HSE06+D3 gives 3R-WS2 (under +4.5% shear between [1-100] and [11-20]) a mean nearest-neighbour distance of 2.374 angstrom, a minimum first-shell distance around W of 2.373 angstrom and a longest W–neighbour distance in the first coordination sphere of 2.410 angstrom.
HSE06 predicts that orthorhombic Cs2TlCl3 in Immm (constrained to the Cs2TlBr3 lattice) has a mean nearest-neighbour distance of 3.487 angstrom and a mean distance between the chlorine site and the 6 closest atoms of 3.576 angstrom.
PBEsol predicts that rhombohedral CoPd2Cu4 in R3m (constrained to the CoPd2Ni4 lattice) has a mean nearest-neighbour distance of 2.507 angstrom and a mean distance between the copper site and the 12 closest atoms of 2.545 angstrom.
PBEsol gives hexagonal CuFeO2 in P63/mmc (AFM ↑↓↑↓) a mean nearest-neighbour distance of 1.864 angstrom.
PBEsol gives trigonal Ca6Pt2Au in P-31m (constrained to the Sr6Pt2Au lattice) a mean nearest-neighbour distance of 2.942 angstrom and a mean distance between the calcium site and the 3 closest atoms of 3.006 angstrom.
r²SCAN predicts that trigonal InSnO3 in P-31m (-2.4% biaxial strain in (0001), no Poisson relaxation) has a mean nearest-neighbour distance of 2.001 angstrom, a minimum first-shell distance around O of 1.966 angstrom and a longest O–neighbour distance in the first coordination sphere of 2.139 angstrom.
PBEsol gives cubic Ga4As3Bi in P-43m (under +4.5% shear between [001] and [110]) a mean nearest-neighbour distance of 2.501 angstrom.
PBEsol gives trigonal Ce2O2S in P-3m1 (+3% biaxial strain in (0001), no Poisson relaxation) a mean nearest-neighbour distance of 2.445 angstrom, a minimum first-shell distance around S of 2.991 angstrom and a longest S–neighbour distance in the first coordination sphere of 2.991 angstrom.